RhAgCs2Cl6 (P-3m1, No. 164) / vdW-DF3-opt2 / C13: 4.35 GPa / C33: 27.53 GPa / C44: 2.00 GPa / Hill-averaged Poisson ratio: 0.322 / isotropic aggregate VP: 2.359 km s⁻¹ / transverse acoustic velocity vT in polycrystalline form: 1.210 km s⁻¹
TiSi6C7 (R3m, No. 160) / GGA-PBEsol / C13: 73.68 GPa / C33: 491.5 GPa / C44: 24.52 GPa / Hill-averaged Poisson ratio: 0.324
TlAgS (P4/nmm, No. 129) / vdW-DF2 / C13: 24.06 GPa / C33: 27.01 GPa / C44: 1.00 GPa / Hill-averaged Poisson ratio: 0.431
CdPbSSe (R3m, No. 160) / GGA-PBEsol / C13: 51.95 GPa / C33: 93.05 GPa / C44: 30.70 GPa / Hill-averaged Poisson ratio: 0.329 / isotropic aggregate VP: 3.666 km s⁻¹ / transverse acoustic velocity vT in polycrystalline form: 1.851 km s⁻¹
In2AgBa (R3m, No. 160) / GGA-PBEsol / C13: 26.56 GPa / C33: 46.30 GPa / C44: 17.80 GPa / isotropically averaged Drude plasma energy: 4.313 eV / Drude plasma frequency for light polarized in the basal plane: 4.774 eV / c-axis unscreened plasma energy: 3.197 eV
SnCaSeO6 (P312, No. 149) / LDA / C13: 62.70 GPa / C33: 129.0 GPa / C44: 51.02 GPa / Hill-averaged Poisson ratio: 0.289 / isotropic aggregate VP: 6.247 km s⁻¹ / transverse acoustic velocity vT in polycrystalline form: 3.401 km s⁻¹
Be4CdTe5 (I-4m2, No. 119) / GGA-PBEsol / C13: 40.68 GPa / C33: 91.52 GPa / C44: 37.60 GPa / Hill-averaged Poisson ratio: 0.262 / isotropic aggregate VP: 4.255 km s⁻¹ / transverse acoustic velocity vT in polycrystalline form: 2.416 km s⁻¹
SnPb2S2Se (P3m1, No. 156) / optPBE-vdW / C13: 30.45 GPa / C33: 56.33 GPa / C44: 29.67 GPa / Hill-averaged Poisson ratio: 0.264 / isotropic aggregate VP: 3.347 km s⁻¹ / transverse acoustic velocity vT in polycrystalline form: 1.894 km s⁻¹
silver cadmium iodide (P-42m, No. 111) / GGA-PBEsol / C13: 14.54 GPa / C33: 21.31 GPa / C44: 10.10 GPa / Hill-averaged Poisson ratio: 0.329 / isotropic aggregate VP: 2.107 km s⁻¹ / transverse acoustic velocity vT in polycrystalline form: 1.063 km s⁻¹
CuAg2PS4 (I-4, No. 82) / GGA-PBEsol / C13: 65.87 GPa / C33: 85.35 GPa / C44: 14.37 GPa / Hill-averaged Poisson ratio: 0.401 / isotropic aggregate VP: 4.535 km s⁻¹ / transverse acoustic velocity vT in polycrystalline form: 1.841 km s⁻¹
Rh2CoTa (P4/mmm, No. 123) / GGA-PBEsol / C13: 212.9 GPa / C33: 442.4 GPa / C44: 194.4 GPa / Hill-averaged Poisson ratio: 0.263 / isotropic aggregate VP: 6.006 km s⁻¹ / transverse acoustic velocity vT in polycrystalline form: 3.404 km s⁻¹
Zn2Ba2Sb2O (P6_3/mmc, No. 194) / GGA-PBEsol / C13: 27.99 GPa / C33: 76.44 GPa / C44: 39.34 GPa / Hill-averaged Poisson ratio: 0.235 / isotropic aggregate VP: 3.927 km s⁻¹ / transverse acoustic velocity vT in polycrystalline form: 2.312 km s⁻¹
Al3InSb4 (P-4m2, No. 115) / GGA-PBEsol / C13: 38.85 GPa / C33: 74.29 GPa / C44: 33.84 GPa / Hill-averaged Poisson ratio: 0.279 / Vickers hardness HV from an empirical formula: 4.003 GPa / isotropic aggregate VP: 4.316 km s⁻¹
Rh2PdAl (P4/mmm) / GGA-PBEsol / C13: 209.0 GPa / C33: 264.6 GPa / C44: 145.8 GPa / Hill-averaged Poisson ratio: 0.331 / isotropic aggregate VP: 5.774 km s⁻¹ / transverse acoustic velocity vT in polycrystalline form: 2.899 km s⁻¹
ZnNiIrMo (I-4m2, No. 119) / GGA-PBEsol / C13: 220.8 GPa / C33: 372.8 GPa / C44: 98.21 GPa / isotropically averaged Drude plasma energy: 3.949 eV / Drude plasma frequency for light polarized in the basal plane: 4.374 eV / c-axis unscreened plasma energy: 2.918 eV
HfBaLi2O4 (I-42m, No. 121) / GGA-PBEsol / C13: 41.47 GPa / C33: 108.8 GPa / C44: 18.89 GPa / Hill-averaged Poisson ratio: 0.327 / isotropic aggregate VP: 4.366 km s⁻¹ / transverse acoustic velocity vT in polycrystalline form: 2.213 km s⁻¹
Sb2S2Te (R-3m, No. 166) / PBEsol+D3 / C13: 40.36 GPa / C33: 72.66 GPa / C44: 51.84 GPa / Hill-averaged Poisson ratio: 0.260
hcp lithium (P6_3/mmc, No. 194) / GGA-PBEsol / C13: 4.56 GPa / C33: 31.38 GPa / C44: 4.13 GPa / Hill-averaged Poisson ratio: 0.345 / isotropic aggregate VP: 5.901 km s⁻¹; vs expt.: Li (bcc, Im-3m): Poisson's ratio = 0.36 (298 K), longitudinal speed of sound = 6030 m/s, or 6.03 km/s (293 K)
ZrPd3 (I4/mmm) / GGA-PBEsol / C13: 156.1 GPa / C33: 271.5 GPa / C44: 103.1 GPa / isotropically averaged Drude plasma energy: 4.300 eV / Drude plasma frequency for light polarized in the basal plane: 4.207 eV / c-axis unscreened plasma energy: 4.481 eV
NaGaS2 (P-3m1) / GGA-PBEsol / C13: 23.94 GPa / C33: 106.5 GPa / C44: 25.36 GPa / Hill-averaged Poisson ratio: 0.270 / isotropic aggregate VP: 5.437 km s⁻¹ / transverse acoustic velocity vT in polycrystalline form: 3.053 km s⁻¹
CaBa4Te5 (R-3m, No. 166) / GGA-PBEsol / C13: 25.66 GPa / C33: 50.37 GPa / C44: 27.45 GPa / Hill-averaged Poisson ratio: 0.266 / isotropic aggregate VP: 3.362 km s⁻¹ / transverse acoustic velocity vT in polycrystalline form: 1.897 km s⁻¹
WRh2Cu (I4/mmm) / GGA-PBEsol / C13: 242.8 GPa / C33: 414.0 GPa / C44: 149.5 GPa / isotropically averaged Drude plasma energy: 5.449 eV / Drude plasma frequency for light polarized in the basal plane: 5.000 eV / c-axis unscreened plasma energy: 6.250 eV
YAuSi (P-6m2) / r²SCAN (remark: doubtful: it relaxed to a cell whose proportions differ from the given one's by over 8%) / C13: 74.26 GPa / C33: 102.8 GPa / C44: 53.30 GPa / isotropically averaged Drude plasma energy: 4.551 eV / Drude plasma frequency for light polarized in the basal plane: 4.583 eV / c-axis unscreened plasma energy: 4.488 eV
Cu2NiW (P4mm, No. 99) / HSE / C13: 141.7 GPa / C33: 228.3 GPa / C44: 112.7 GPa / Hill-averaged Poisson ratio: 0.328 / isotropic aggregate VP: 4.828 km s⁻¹ / transverse acoustic velocity vT in polycrystalline form: 2.441 km s⁻¹
PdMgO3 (P6_322, No. 182) / GGA-PBEsol / C13: 63.65 GPa / C33: 362.1 GPa / C44: 32.47 GPa / Hill-averaged Poisson ratio: 0.317 / isotropic aggregate VP: 5.928 km s⁻¹ / transverse acoustic velocity vT in polycrystalline form: 3.068 km s⁻¹
ZnRhPtTi (I-4m2, No. 119) / GGA-PBEsol / C13: 183.1 GPa / C33: 289.3 GPa / C44: 110.6 GPa / isotropically averaged Drude plasma energy: 4.953 eV / c-axis unscreened plasma energy: 7.557 eV / ρ0λ averaged over transport directions: 12.62 10⁻¹⁶ Ω m²
Na3ClBr2 (P-3m1, No. 164) / GGA-PBEsol / C13: 16.43 GPa / C33: 36.35 GPa / C44: 16.41 GPa / Hill-averaged Poisson ratio: 0.261 / isotropic aggregate VP: 3.705 km s⁻¹ / transverse acoustic velocity vT in polycrystalline form: 2.107 km s⁻¹
Al2MgTe4 (R-3m, No. 166) / PBEsol+D3 / C13: 13.10 GPa / C33: 45.93 GPa / C44: 9.01 GPa / Hill-averaged Poisson ratio: 0.308
SrMn2C2 (I4/mmm) / GGA-PBEsol (remark: doubtful: it relaxed to a cell whose proportions differ from the given one's by over 8%) / C13: 45.95 GPa / C33: 173.3 GPa / C44: 31.65 GPa / largest local magnetic moment (spin contribution): 0.757 Bohr magnetons / Hill-averaged Poisson ratio: 0.257 / isotropic aggregate VP: 6.018 km s⁻¹
Al3GaP3Sb (P3m1, No. 156) / HSE / C13: 37.19 GPa / C33: 169.3 GPa / C44: 36.01 GPa / Hill-averaged Poisson ratio: 0.258 / Vickers hardness HV from an empirical formula: 6.755 GPa / isotropic aggregate VP: 6.381 km s⁻¹
Mg3BN3 (P63/m) / GGA-PBEsol / C13: 91.41 GPa / C33: 194.3 GPa / C44: 92.40 GPa / Hill-averaged Poisson ratio: 0.230 / isotropic aggregate VP: 9.407 km s⁻¹ / transverse acoustic velocity vT in polycrystalline form: 5.573 km s⁻¹
Cu2RuTa (I4/mmm, No. 139) / GGA-PBEsol / C13: 170.2 GPa / C33: 284.5 GPa / C44: 127.0 GPa / isotropically averaged Drude plasma energy: 4.742 eV / Drude plasma frequency for light polarized in the basal plane: 5.175 eV / c-axis unscreened plasma energy: 3.728 eV